Calculated properties

crystal & space group & method & remark & result & measured \\
\hline
Na$_{3}$ScGe$_{2}$Se$_{6}$ & C2 & r²SCAN+rVV10 & - & K$_{0}$ 30 GPa & - \\
Bi5Se8 & F-43m & r²SCAN+rVV10 & the magnetic order is undecided & maximum on-site magnetic moment 0.08 μB; spontaneous magnetization 0.02 T; magnitude of the spin polarisation of the Fermi-level density of states 24 % & - \\
Ba$_{4}$Mn$_{4}$MoO$_{3}$(PO$_{4}$)(P$_{2}$O$_{7}$)$_{3}$ & P1 & r²SCAN+U & - & cell volume per atom 13.5 Å3/atom & - \\
SnO2 & Pbcn & r²SCAN+rVV10 & - & computed band gap 2.08 eV & SnO2 (P42/mnm): band gap 3.6 eV (n-type) \\
NaAgAl$_{2}$F$_{8}$ & P2$_{1}$/c & HSE06 & - & formation energy -3.17 eV per atom & - \\
TaWReC$_{2}$N & Amm2 & r2SCAN & - & modulus of elasticity in shear 272 GPa; tensile modulus 665 GPa & - \\
corundum-type V$_{2}$O$_{3}$ & - & r2SCAN & - & ρ$_{calc}$ 5.02 g/cm^3; formation energy ΔE$_{cp}$ relative to the most competing phases -38 meV/atom; cohesive energy E$_{c}$ 6.23 eV per atom & density 4.87 g/cm³ (293 K), cohesive energy 6.2 eV per atom (heat of atomization of crystalline solid) \\
Sc3V15C13 & P2/m & r2SCAN & - & K$_{0}$ 208 GPa & - \\